According to r2SCAN+U, ZnSc₂CrO₆ [R3] has a total magnetic moment per atom of 0.2 μB/atom.
According to r2SCAN+DMFT at 600 K with a fixed double counting, FePd2Be3 [P4/mmm] (double counting: fixed, bands: r2scan, kelvin: 600) has a DMFT magnetic-ion character of the band-edge states (lesser of the two edge values, 0 if there is no gap or a broad band defines it) of 0.00 %.
At the r2SCAN meta-GGA level, Gd2MoO5 [I4/m] shows a largest atom-resolved magnetic moment of 6.87 μ_B, a μ_0M_s of 0.00 T and an energetic preference for ferromagnetism over the lowest-lying alternative ordering of -13.5 meV per magnetic atom.
At the r2SCAN meta-GGA level, TaWMn₄AlSn [R3m] shows an enthalpy of formation of 0.0 eV/atom.
At the r2SCAN meta-GGA level, Cs3RuO2 [P42/mnm] shows a total magnetic moment per atom of 0.5 μB/atom.
At the r2SCAN meta-GGA level, Ag₂Mg₂SiO₅ [Cc] shows a volume of 13 Å³ per atom.
According to r2SCAN meta-GGA, Co₃ZnGa₃ [P6₃/mmc] has a volume of 13 Å³ per atom.
At the HSE06 hybrid DFT level, K₃CoFe₃O₈ [P1] shows an enthalpy of formation of -1.5 eV/atom.
At the HSE06 hybrid DFT level, MgNiFeRuO₆ [R3] shows a calculated minimum direct band gap of 2.29 eV.
At the r2SCAN meta-GGA level, Sc₃N [I4/mmm] shows an enthalpy of formation of -1.0 eV/atom.
At the DFT (PBEsol) level, a (001) slab of MnTh₂N₄ [I4/mmm] shows an IP of 3.2 eV.
At the DFT (PBEsol) level, a (010) slab of FeNbTe₂ [Pmna] shows an E_surf of 0.1 J/m2.
At the r2SCAN meta-GGA level, MoBe₃ [R-3m] shows a total magnetic moment per atom of 0.0 μB/atom.
At the r2SCAN meta-GGA level, ScVN₂ [Fd-3m] shows a shear elastic modulus of 180 GPa and a modulus of elasticity in tension of 433 GPa.
At the r2SCAN meta-GGA level, Hf₂TiN₄ [Cmc2₁] shows a total magnetic moment per atom of 0.0 μB/atom.
According to r2SCAN meta-GGA, Nb₆Co₉Sb₈ [F-43m] has a density of 8.33 g/cc, an energy relative to the most stable decomposition products of 71 meV per atom and a cohesion energy of 4.68 eV/atom.
According to r2SCAN meta-GGA, Cs₃AgI₂ [P-3m1] has a volume of 57 Å³ per atom.
At the r2SCAN+U level, CeMnCl₃F₃ [Cc] shows a density of 3.31 g/cc and an energy relative to the most stable decomposition products of 118 meV per atom.
At the HSE06 hybrid DFT level, Fe₃GaO₆ [R3] shows a total magnetic moment per atom of 0.5 μB/atom.
According to r2SCAN meta-GGA, a (001) slab of Ga₂V₄S₇ [C2/m] has an E_surf of 0.0 J/m2.
At the r2SCAN meta-GGA level, MoAgSi₂ [P2₁] shows a total magnetic moment per atom of 0.0 μB/atom.
According to r2SCAN+U, NaLi₃Fe₄Mo₄O₂₀ [Cm] has a largest atom-resolved magnetic moment of 3.84 μ_B, a μ_0M_s of 0.00 T and an energetic preference for ferromagnetism over the lowest-lying alternative ordering of -201 meV per magnetic atom.
At the r2SCAN meta-GGA level, SrYScO₄ [P-62m] shows a total magnetic moment per atom of 0.0 μB/atom.
According to r2SCAN+U, Cu2ZnNiO5 [Pna21] has an enthalpy of formation of -1.1 eV/atom.